Simulation summary

Q: What does DFT (r2SCAN) give for interstitial O at the Σ5 (210)[001] symmetric tilt grain boundary in fcc Cu (O at one atom per 0.14 nm² of GB, loading along the GB normal at 0 K, no Poisson relaxation, 30-site bicrystal cell, narrowest dimension 3.6 Å, GB separation 12 Å, strain from clean bicrystal length L_0, σ > 0 in tension)?
A: The normal stress (at 0% strain) is -5.9 GPa and the normal stress (at 3% strain) is 0.8 GPa.

Task: estimate the RPBE result for the Σ9 (114)[1-10] symmetric tilt grain boundary in bcc Mo (pulled along its normal at 0 K with the lateral lattice held, 36-site bicrystal 4.5 Å across at its narrowest with boundaries 14 Å apart, 450 eV cutoff, strain counted from the clean bicrystal's length, tension positive) (remark: not fully relaxed).
Answer: normal stress (at 13.5% strain) 16.9 GPa and normal stress (at 15% strain) 15.5 GPa

Task: estimate the RPBE result for Tl substituting for Au at the Σ7 (321)[-111] symmetric tilt grain boundary in fcc Au (Tl at one atom per 0.32 nm² of GB, loading along the GB normal at 0 K, no Poisson relaxation, 44-site bicrystal cell, narrowest dimension 5.1 Å, GB separation 12 Å, strain from clean bicrystal length L_0, σ > 0 in tension) (remark: a rearranged structure's, as it has already given way in part).
Answer: normal stress (at 6% strain) 1.1 GPa, normal stress (at 9% strain) 2.8 GPa and normal stress (at 12% strain) 4.1 GPa

Q: What does DFT (PBEsol) give for a perfect crystal of fcc Rh (tension normal to (111) at 0 K, lateral lattice fixed, no shear, smallest cell so no slip is possible, tensile stress positive)?
A: The normal stress (at 30% strain) is 40.6 GPa.